Computed values

the reaction Al(CH3)3* → Al(CH3)2* + CH3* on Mo(110) precovered with 7.1 F per nm², 1.12 nm² cell; RPBE//rev-vdW-DF2 (remark: the layer rearranges into a higher form than its reference, and a lower one may exist; no saddle, as the path falls straight to the products; the reactant is unbound in this method, so this means little); forward barrier on the proposed reaction coordinate, measured from the adsorbed reactant 0.07 eV
the reaction SiN(CH3)2* → N(CH3)2* + Si* on Si-terminated tetragonal WSi2(112); optB88-vdW//rev-vdW-DF2 (remark: the same calculation in rev-vdW-DF2 missed its lab check; no saddle, as the path falls straight to the products; the top lies below the separated reactants or products); forward barrier on the proposed reaction coordinate, measured from the adsorbed reactant -0.10 eV
reaction Co(tmeda)* → Co* + tmeda* on Al/Co-terminated CoAl(110), tmeda: tetramethylethylenediamine; r2SCAN+rVV10//rev-vdW-DF2 (remark: the same calculation in rev-vdW-DF2 missed its lab check; the energy of spin polarization is rev-vdW-DF2's; the program warned about an electronic state; no saddle was found on the path; the slab's lower magnetic state isn't used); forward barrier on the proposed reaction coordinate, measured from the adsorbed reactant 1.72 eV
the reaction AlHCl* → AlH* + Cl* on Al-terminated Al3Ta(110); rev-vdW-DF2 (remark: this method missed its lab check; no saddle was found on the path; the top lies below the separated reactants or products); forward barrier on the proposed reaction coordinate, measured from the adsorbed reactant 0.42 eV
H atom transfer from adsorbed SiH2Br2 to the Si-terminated C54-TiSi2(111) surface, leaving SiHBr2*; r2SCAN+rVV10//rev-vdW-DF2 (remark: the same calculation in rev-vdW-DF2 missed its lab check; no saddle, as the path falls straight to the products; the top lies below the separated reactants or products); forward barrier on the proposed reaction coordinate, measured from the adsorbed reactant -0.02 eV; energy of the highest point on the proposed path relative to the gas-phase reactant -0.60 eV
the reaction SiClCH2CHCH2* → CH2CHCH2* + SiCl* on Si-terminated IrSi(011) (axes b < a < c); RPBE//rev-vdW-DF2 (remark: no saddle was found on the path); forward barrier on the proposed reaction coordinate, measured from the adsorbed reactant 0.48 eV
surface reaction Al(CH3CH(CH2)CH3)F2(ads) → Al(CH3CH(CH2)CH3)F(ads) + F(ads) on NiAl(110) with Al/Ni termination; rev-vdW-DF2 (remark: this method missed its lab check; no saddle was found on the path; the top lies below the separated reactants or products); forward barrier on the proposed reaction coordinate, measured from the adsorbed reactant 0.68 eV; energy of the highest point on the proposed path relative to the gas-phase reactant -1.23 eV
the reaction CO* → C* + O* on Al/Sc-terminated Al3Sc(111); r2SCAN+rVV10//rev-vdW-DF2 (remark: the same calculation in rev-vdW-DF2 missed its lab check; no saddle, as the path falls straight to the products); forward barrier on the proposed reaction coordinate, measured from the adsorbed reactant 0.33 eV; energy of the highest point on the proposed path relative to the gas-phase reactant -0.82 eV
the reaction WOCl2* → WCl2* + O* on W(110); r2SCAN+rVV10//rev-vdW-DF2 (remark: the same calculation in rev-vdW-DF2 missed its lab check; no saddle, as the path falls straight to the products); forward barrier on the proposed reaction coordinate, measured from the adsorbed reactant 0.29 eV
dissociation of SiH2Cl* into SiHCl* and H* on Si-terminated hexagonal MoSi2(10-11); optB88-vdW//rev-vdW-DF2 (remark: the same calculation in rev-vdW-DF2 missed its lab check; a pose with a barely broken bond is lower; no saddle, as the path falls straight to the products; the top lies below the separated reactants or products); forward barrier on the proposed reaction coordinate, measured from the adsorbed reactant -0.08 eV
AlHBr* → AlBr* + H* step on the Al-terminated γ-TiAl(110) slab; optB88-vdW//rev-vdW-DF2 (remark: the same calculation in rev-vdW-DF2 missed its lab check; no saddle was found on the path); forward barrier on the proposed reaction coordinate, measured from the adsorbed reactant 0.10 eV
reaction Al(Me-amd)(CH3)2* → Al(Me-amd)(CH3)* + CH3* on Al-terminated θ-CuAl2(001), Me-amd: N,N'-dimethylacetamidinate; optB88-vdW//rev-vdW-DF2 (remark: the same calculation in rev-vdW-DF2 missed its lab check; no saddle, as the path falls straight to the products); forward barrier on the proposed reaction coordinate, measured from the adsorbed reactant 0.40 eV; energy of the highest point on the proposed path relative to the gas-phase reactant -1.51 eV